DFT results

With DFT (r2SCAN), we obtain for Au2GeMoO6 (C2/m) a V/N of 15.6 Å^3/atom. With r2SCAN+rVV10, we obtain for KCuTe (P63/mmc) (temperature: 300) a κ$_{L}$,c(300 K) from DFT (r2SCAN) + phonon BTE of 1.27 W/(m·K). With DFT (r2SCAN), we obtain for the (01-11) surface of La3Ni26 (P-3m1) a work function φ of 3.57 eV. With DFT (r2SCAN), we obtain for LaCu3O6 (P-1) a ΔE$_{f}$ of -1.36 eV atom⁻¹. Calculations on VCoB$_{4}$ (R$\bar{3}$m) with DFT (r2SCAN) yield an incompressibility of 293 GPa. Calculations on Sc$_{2}$WOs$_{4}$IrB$_{2}$ (P4/mbm) with DFT (PBEsol) yield a magnetic moment of 0.00 μB per atom. With r2SCAN+rVV10, we obtain for Ir$_{2}$WTe$_{6}$ (R3m) a D$_{calc}$ of 9.79 g/cm3, an energy above the convex hull of competing phases of 76 meV atom⁻¹, a cohesion energy of 4.48 eV atom⁻¹ and a DOS at the Fermi level of 0.38 per eV per atom. With PBEsol+DMFT at 600 K with a fixed double counting, paramagnetic, we obtain for Hf$_{2}$Ni$_{9}$Ge (P4/mmm) (double counting: fixed, bands: pbesol, kelvin: 600) an E$_{g}$ (DMFT, paramagnetic) of 0.0 eV, a DMFT mass enhancement of 1.27, a linear specific-heat coefficient γ (DMFT, per f.u.) of 5.1 mJ/(mol K²), a largest dynamically screened local magnetic moment along a single axis in the paramagnetic phase (DMFT) of 0.04 Bohr magnetons and a maximum instantaneous local moment along a single axis (DMFT) of 1.01 Bohr magnetons. Calculations on the (11-20) surface of BaBiMgOsO6 (R3) with DFT (r2SCAN) yield a surface energy of 1.05 J/m². With DFT (r2SCAN), we obtain for Nd2CuAlO6 (P21/c) a V/N of 11.1 Å^3/atom. Calculations on CoZn (C2221) with r2SCAN+DMFT at 600 K with a fixed double counting yield a proportion of states on the magnetic ions at the poorer edge of the DMFT band gap, defined as 0 if the gap is absent or set by a broad band of 0.00 %. Calculations on wurtzite CdO (type: rock salt) with derived from the RPA on a second structure type (on r2SCAN's orbitals) yield an abs(E$_{RPA}$ − E$_{RPA}$(rock salt)) of 68 meV atom⁻¹. With r2SCAN+U, we obtain for Pt$_{2}$CrTiO$_{6}$ (Cmmm) a magnetic moment of 0.22 μB per atom. Calculations on Ta2Au2Ge (P4/m) with DFT (r2SCAN) yield a V/N of 17.4 Å^3/atom. With PBEsol+DMFT at 600 K with a fixed double counting, paramagnetic, we obtain for LuMnCoSi$_{2}$ (P4/nmm) (double counting: fixed, bands: pbesol, kelvin: 600) an E$_{g}$ (DMFT, paramagnetic) of 0.0 eV, a largest dynamically screened local magnetic moment along a single axis in the paramagnetic phase (DMFT) of 1.73 Bohr magnetons and a maximum instantaneous local moment along a single axis (DMFT) of 2.49 Bohr magnetons. Calculations on VOF (P$\bar{1}$) with r2SCAN+U yield a V/N of 10.8 Å^3/atom. With DFT (r2SCAN), we obtain for the BaNdV$_{2}$O$_{6}$ (110) surface (P4/mmm) a work function φ of 3.89 eV. Calculations on BaCaGe (Pnma) with DFT (r2SCAN) yield a V/N of 33.3 Å^3/atom. Calculations on the (100) surface of AgNiFe9F30 (P-1) with r2SCAN+U yield a valence band maximum below the vacuum level of 9.17 eV. With DFT (r2SCAN), we obtain for Hf$_{6}$FeTe$_{2}$ (P$\bar{6}$2m) (remark: the magnetic order is undecided) a maximum atomic magnetic moment μ$_{max}$ of 1.19 Bohr magnetons, a saturation magnetization of 0.04 T, a magnitude of the spin polarisation P at the Fermi energy of 8 % and an energy change from FM to the most stable non-FM ordering of 7 meV per magnetic atom. With DFT (r2SCAN), we obtain for La3LuO6 (P-6m2) a calculated band gap of 3.18 eV. Calculations on Ni2Au (P-3) with DFT (r2SCAN) (remark: the magnetic order is undecided) yield a maximum atomic magnetic moment μ$_{max}$ of 0.89 Bohr magnetons, a saturation magnetization of 0.44 T, a magnitude of the spin polarisation P at the Fermi energy of 54 % and an energy change from FM to the most stable non-FM ordering of 0.0 meV per magnetic atom. Calculations on La$_{3}$InO$_{6}$ (Cmc2$_{1}$) with hybrid DFT (HSE06) yield a calculated band gap of 4.28 eV. With derived from DFT (r2SCAN), we obtain for Rb$_{8}$PbGe$_{3}$S$_{12}$ (Cm) (start: r²SCAN) a r2SCAN mean-field band gap underlying one-shot GW of 1.85 eV.